Computed values

Q: What does LAK on r2SCAN geometries give for an O atom (bonded to 3 In and 1 Zn; 2.61 Å from the defect) at an O vacancy holding one H (charge +1; as H on metal; the missing O was bonded to 2 In, 1 Ga and 1 Zn; nearest metals Ga at 2.0 Å, In at 2.3 Å, Zn at 2.3 Å, In at 2.4 Å and Zn at 3.3 Å) in amorphous InGaZnO4 (remark: such values missed their lab check; a learned potential made the glass; the sign means little, as η is near 1)?
A: The nuclear quadrupole coupling constant C_Q of ¹⁷O is -1.60 MHz.